formula, functional, X-ray linear dichroism (XLD) at the phosphorus K edge [Mb], E_CBM − E_peak for the first P K-edge XANES peak (BSE) [eV]
yavapaiite-type BaSnP2O8, BSE on r2SCAN, 0.77, -0.9